{"compound": "beta-Si3N4", "space_group": "P63/m", "system": "V on Si's site, charge +1", "method": "DFT-HSE06", "smallest eigenvalue of the on-site force-constant matrix of V [eV/Å²]": 35.4, "V self-force constant in the principal direction of intermediate stiffness [eV/Å²]": 41.1, "on-site IFC of V (stiffest axis) [eV/Å²]": 48.3}